Calculated properties

Al2SbAs (space group P-4m2), Er incorporated on the Al sublattice (ErAl), atomically ordered alloy
functional: r2SCAN+rVV10
Bader charge of the Er atom in charge state 0: 1.66 e